clean W(100), one impact of a neutral 8 eV He atom, incidence ⊥ surface, top-layer W 1.45 Å off the incident axis, another W 1.35 Å off it at depth 1.5 Å, slab T = 0 K, depth from the top host atom (+ below, − above) by r²SCAN molecular dynamics (remark: one trajectory, not a mean) → gain in potential energy (at 152.8 fs) 1.62 eV
rearranged form of amorphous Si3N4 with NH2 and NH, recoil ejection of Si(NH2) from the surface, kick along the outward normal to the group Si(NH2) as a whole, which has 3 Si-N bonds to the surface and whose Si lies 2.25 Å below the highest atom, 1.16 nm² cell at 0 K, one trajectory after a recoil of 15.18 eV by r²SCAN molecular dynamics (remark: a learned potential made the glass) → gain in potential energy (at 6.63 fs) 2.58 eV, gain in potential energy (at 14.79 fs) 6.71 eV, gain in potential energy (at 24.56 fs) 9.64 eV, gain in potential energy (at 43.01 fs) 11.04 eV, gain in potential energy (at 70.24 fs) 11.38 eV, gain in potential energy (at 97.23 fs) 11.94 eV
initially clean Si(100)-p(2×2) (asymmetric dimers) with 5.1 HCl/nm² added, recoil ejection of SiHCl from the surface, 6.046 eV of recoil energy imparted along the outward normal to the entire SiHCl moiety, attached via 2 Si–Si bonds with its Si lying 1.93 Å beneath the topmost atom, 1.18 nm² simulation cell, 0 K, single run by r²SCAN molecular dynamics → gain in potential energy (at 13.68 fs) 0.91 eV, gain in potential energy (at 26.87 fs) 2.16 eV, gain in potential energy (at 44.47 fs) 3.57 eV, gain in potential energy (at 75.27 fs) 4.98 eV, gain in potential energy (at 138.68 fs) 4.83 eV, gain in potential energy (at 217.17 fs) 4.89 eV
clean Pt(111), one impact of a neutral 4 eV Xe atom, incidence angle 45° from the surface normal, impact parameters 1.37 and 0.74 Å to two top-layer Pt atoms, slab at 0 K, depth measured from the topmost host atom, positive inward by r²SCAN molecular dynamics (remark: one trajectory, not a mean) → gain in potential energy (at 430.3 fs) 0.66 eV
(0001) plane of graphite, one impact of a neutral 48 eV Ar atom, incident along the normal, aimed at a point 0.1 Å from the highest C atom, on a line that passes 0.10 Å from C at the top and 1.36 Å from C at the top, slab at 0 K, depths below the host's highest atom, negative above it by r²SCAN molecular dynamics (remark: one trajectory, not a mean) → gain in potential energy (at 39.2 fs) 30.20 eV, gain in potential energy (at 75 fs) 28.23 eV, gain in potential energy (at 88.9 fs) 22.30 eV, gain in potential energy (at 102.8 fs) 23.13 eV, gain in potential energy (at 128.6 fs) 19.86 eV, gain in potential energy (at 140.9 fs) 13.75 eV
clean Cu(111), one impact of a neutral 75 eV Ar atom, arriving at 90° to the surface plane, directed at a point 0.1 Å from the highest copper atom, line of approach 0.10 Å from top Cu and 1.36 Å from Cu 2.1 Å down from the top, target at 0 K, depths beneath the host's outermost atom, negative toward the vacuum by r²SCAN molecular dynamics (remark: the pseudopotentials make the closest collision's repulsion too high; one trajectory, not a mean) → gain in potential energy (at 0.7 fs) -0.03 eV, gain in potential energy (at 4.1 fs) -0.02 eV, gain in potential energy (at 7.5 fs) 0.15 eV, gain in potential energy (at 10.9 fs) 1.36 eV, gain in potential energy (at 14.5 fs) 15.38 eV, gain in potential energy (at 17 fs) 46.75 eV
initially bare monoclinic HfO2(-111), then modified (O replaced by 2 F: 5.3 per nm²), recoil ejection of HfF from the surface, kick along the outward normal to the group HfF as a whole, which has 3 Hf-O and 4 Hf-F bonds to the surface and whose Hf lies 1.86 Å below the highest atom, 1.31 nm² cell at 0 K, one trajectory after a recoil of 20.54 eV by r²SCAN molecular dynamics (remark: may be off, as the trajectory didn't conserve energy well) → gain in potential energy (at 113.55 fs) 10.37 eV, gain in potential energy (at 142.77 fs) 11.30 eV, gain in potential energy (at 171.8 fs) 12.03 eV, gain in potential energy (at 198.38 fs) 12.35 eV, gain in potential energy (at 234.59 fs) 13.34 eV
clean Si$_{0.5}$Ge$_{0.5}$(100) p(2x2) slab with tilted dimers, recoil ejection of Ge from the surface, kick along the outward normal to the Ge atom, which has 1 Ge-Ge and 2 Ge-Si bonds to the surface and lies 0.01 Å below the highest atom, 1.22 nm² cell at 0 K, one trajectory after a recoil of 7.778 eV by r²SCAN molecular dynamics → gain in potential energy (at 13.09 fs) 0.85 eV, gain in potential energy (at 24.03 fs) 2.09 eV, gain in potential energy (at 39.16 fs) 3.51 eV, gain in potential energy (at 57.35 fs) 4.47 eV, gain in potential energy (at 74.98 fs) 4.99 eV, gain in potential energy (at 98.53 fs) 5.54 eV